Computed values

Calculations on HfZrTi2O8 [Cm] with r2SCAN yield a lattice parameter a of 12.70 angstrom, a b lattice parameter of 3.870 angstrom, a c lattice constant of 6.778 angstrom, a mass per unit volume of 5.144 g/cm3, a nearest-neighbor distance averaged over all atoms of 1.908 angstrom and a cell angle beta (conventional cell) of 107.0 deg.